{"compound": "cubic BaZrO3", "space_group": "Pm-3m", "method": "WC", "remark": "doubtful", "harmonic mean of the directional hole effective masses [m_0]": 1.166}
{"compound": "Se2S", "space_group": "P21", "system": "-3.6% biaxial strain in the (001) plane, other dimensions held", "method": "MN15-L", "harmonic mean of the directional hole effective masses [m_0]": 1.091}